When thermal atomic layer deposition of Mo on the (110) face of molybdenum from bis(η6-ethylbenzene)molybdenum(0) and then N2O (doses: 10 Pa for 2 s then 100 Pa for 10 s, with 5 s purges, PhEt: ethylbenzene) is calculated with a mean-field microkinetic model on RPBE//rev-vdW-DF2 (worse than guessing on published processes) (remark: this model missed its lab check; the model has no sink for the precursor's carbon, so any that stays limits growth; saturation is unsure, as dense layers rebuild the surface; no growth of Mo, with solid Mo4O11 favoured; that may be false, as this functional puts deposition too far uphill), the net Mo growth per cycle (100 °C) is 0.00 atoms/nm², the net Mo growth per cycle (200 °C) is 0.00 atoms/nm², the net Mo growth per cycle (300 °C) is 0.00 atoms/nm² and the net Mo growth per cycle (400 °C) is 0.00 atoms/nm².